Simulation summary

According to PET-OMAD-S (machine-learned potential), Ti2TaW5 (C2/m) has a softest optical mode frequency at q = 0 (negative if unstable) of 121.0 1/cm. At the HSE06 level, LiCaRuGa₃ (#160) shows a softest optical mode frequency at q = 0 (negative if unstable) of 113.8 1/cm. According to HISS, Cd2PbS2Te (Imm2) has a softest optical mode frequency at q = 0 (negative if unstable) of 32.86 1/cm. At the PBEsol level, Ba₂La₄SO₇ (#160) shows a softest optical mode frequency at q = 0 (negative if unstable) of 48.86 1/cm. According to PBEsol, CoB (Pnma) (-3% biaxial strain in the (010) plane) has a softest optical mode frequency at q = 0 (negative if unstable) of 210.9 1/cm. At the r²SCAN level, FrAuSe (#63) (on the lattice of FrAuS) shows a softest optical mode frequency at q = 0 (negative if unstable) of 13.09 1/cm, a one-third of the trace of the high-frequency dielectric tensor of 4.567 and a zero-frequency electronic refractive index (directional average) of 2.137. At the PET-OMat-S (machine-learned potential) level, RuGe₂ (#58) (on the lattice of PtGe2) shows a softest optical mode frequency at q = 0 (negative if unstable) of 25.53 1/cm. According to r²SCAN, Ge₃Si₅C₈ (#156) has a softest optical mode frequency at q = 0 (negative if unstable) of 88.96 1/cm, a direction-averaged lattice contribution to the thermal conductivity at 300 K of 184.1 W m⁻¹ K⁻¹, a κL (⊥ c, 300 K) of 228.4 W m⁻¹ K⁻¹ and a mean κ_lat of the monoisotopic crystal at T = 300 K of 256.9 W m⁻¹ K⁻¹. According to HSE06, silicon disulfide (#33) (+1.5% biaxial strain in the (001) plane) has a softest optical mode frequency at q = 0 (negative if unstable) of 87.48 1/cm. According to optB88-vdW, Be₃ZnSe₄ (#215) (at 7.5 GPa) has a softest optical mode frequency at q = 0 (negative if unstable) of 98.83 1/cm. At the r²SCAN level, hR24-tungsten triboride shows a softest optical mode frequency at q = 0 (negative if unstable) of 191.8 1/cm. At the PBEsol level, Mn2CoAl3 (P4/mmm) shows a softest optical mode frequency at q = 0 (negative if unstable) of 158.0 1/cm. At the PET-OMAD-S+D3(BJ) (machine-learned potential) level, GaAlTeS (#156) shows a softest optical mode frequency at q = 0 (negative if unstable) of 25.63 1/cm. According to HSE06, Ca₂PtP (#38) has a softest optical mode frequency at q = 0 (negative if unstable) of 70.64 1/cm. At the r²SCAN level, Cd4SeTe3 (I-42m) shows a softest optical mode frequency at q = 0 (negative if unstable) of 36.91 1/cm. At the PBEsol level, Hf₂TiC₃ (#139) shows a softest optical mode frequency at q = 0 (negative if unstable) of 136.8 1/cm, a ρab (phonon-limited, 300 K) of 20.27 uOhm cm, an e-ph resistivity at 300 K (I ∥ c) of 18.55 uOhm cm, a λe-ph of 0.208 and an electronic mean free path at T = 300 K of 17.57 nm.